Simulation summary

Crystal, System, Method, Remark, Bond dissociation energy at 0 K [eV]
gas-phase dissociation HfCl3(Me-amd) → HfCl2(Me-amd) + Cl, "Me-amd: N,N'-dimethylacetamidinato", ωB97M-V//ωB97X-D3(BJ), not checked against measurements, 5.24
gas-phase dissociation Hf(CH2Ph)Cl3 → Hf(CH2Ph)Cl2 + Cl, -, r²SCAN-D4//ωB97X-D3(BJ), not checked against measurements, 5.03
the gas-phase dissociation SiCpH → SiH + Cp, -, r²SCAN-D4//ωB97X-D3(BJ), not checked against measurements, 3.02
dissociation of gaseous Al(CF₃)₂ into Al(CF₃) and CF₃, -, ωB97M-V//ωB97X-D3(BJ), not checked against measurements, 1.53
reaction InFCl₂(g) → InFCl(g) + Cl(g), -, r²SCAN-D4//ωB97X-D3(BJ), not checked against measurements, 3.57
gas-phase dissociation SnMeI3 → SnI3 + CH3, -, PBE0-D3(BJ)//ωB97X-D3(BJ), not checked against measurements, 2.51
gas-phase dissociation SiF3(NEtMe) → SiF3 + NEtMe, -, PBE0-D3(BJ)//ωB97X-D3(BJ), not checked against measurements, 4.30
dissociation of gaseous FeCl₂(CO)₃ into FeCl₂(CO)₂ and CO, -, PBE0-D3(BJ)//ωB97X-D3(BJ), not checked against measurements; a ground state's spin is unsure, 0.18
gas-phase dissociation B(allyl)Cl2 → B(allyl)Cl + Cl, -, B2GP-PLYP-D3(BJ)//ωB97X-D3(BJ), not checked against measurements, 4.57
reaction SnBrI₂(g) → SnBrI(g) + I(g), -, ωB97M-V//ωB97X-D3(BJ), not checked against measurements, 0.88
gas-phase diatomic SrF dissociating to Sr + F, -, PBE0-D3(BJ)//ωB97X-D3(BJ), not checked against measurements, 5.53
the gas-phase dissociation AlH2(NMe2) → AlH(NMe2) + H, -, B2GP-PLYP-D3(BJ)//ωB97X-D3(BJ), not checked against measurements, 3.57